## SrInP [Pnma, No. 62], (100) surface, 3.7 Å film
PET-MAD-S 1.6 (machine-learned potential) results
specific surface energy: 0.65 J m⁻²

## ZrBrCl [R3m, No. 160]
HSE06+D3(BJ) results
m_e*: 0.66 m₀

## Cs3Na3As2 [R-3m, No. 166], neutral Li interstitial (Li_{i}), 32-atom cell
HSE results
theoretical largest energy gap near the Fermi level: 0.670 eV
theoretical ε(lowest unoccupied) − ε(highest occupied): 0.000 eV

## Pd2NiAu [R-3m, No. 166], (11-20) surface, 5.5 Å film
GGA-PBEsol results
theoretical band gap E_g: 0.00 eV

## La3RhIn3Sn2 [P31m, No. 157]
GGA-PBEsol results
mean density of states in a window of roughly ±0.4 eV centred on E_F: 0.474 states/eV per atom

## Pt5PdCu4 [P4/mmm, No. 123], (110) surface, 7.7 Å film
optB88-vdW results
workfunction: 5.50 eV

## CsMgBi [P4/nmm, No. 129], (100) surface, 10.0 Å film
HSE results
theoretical minimum direct band gap: 1.127 eV

## Sr2UCu2S5 [C2/m, No. 12], neutral missing Sr atom (V_{Sr}), 30-atom cell
GGA-PBEsol results
total spin magnetic moment of the cell: 4 μ_B
maximum local spin moment: 1.319 μ_B

## Sc2IrCoGa4 [Amm2, No. 38], (010) surface, 10.2 Å film
r²SCAN results
mean nearest-neighbor separation: 2.510 angstrom
distance between the top and bottom atomic planes of the slab: 8.328 angstrom
min. internuclear distance: 2.381 angstrom

## YInSn [P3m1], (11-20) surface, 11.4 Å film
GGA-PBEsol results
workfunction: 4.03 eV

## In3Ga4AlN8 [R3m, No. 160], Hg on the In site (Hg_{In}) (site 2 of 3), 1 in 9
PET-OMat-S+D3(BJ) (machine-learned potential) results
substitution energy E_sub: 2.95 eV

## In2Al3P5 [Cm, No. 8], Zn on the Al site (Zn_{Al}) (site 2 of 3), 1 in 9
HSE results
theoretical largest energy gap near the Fermi level: 2.181 eV
theoretical ε(lowest unoccupied) − ε(highest occupied): 0.000 eV

## BiSbSeTe2, P on the Sb site (P_{Sb}) in a sheet, 1 in 7
HSE12s results
theoretical largest energy gap near the Fermi level: 1.099 eV
theoretical ε(lowest unoccupied) − ε(highest occupied): 1.099 eV

## InGa4P5 [I-4m2, No. 119]
GGA-PBEsol results
remark: without LO-TO splitting
highest optical phonon frequency at Γ: 374 1/cm

## AuCu4 [Immm, No. 71], (010) surface, 3.5 Å film
HSE results
remark: doubtful: it includes the strain energy of another functional's geometry
specific surface energy: 1.33 J m⁻²
experiment: Cu0.8Au0.2 (alloy): mean surface energy = 1.16 J/m² (1123 K)

## CaNb2O6 [C2/m, No. 12]
GGA-PBEsol results
m_e*: 1.17 m₀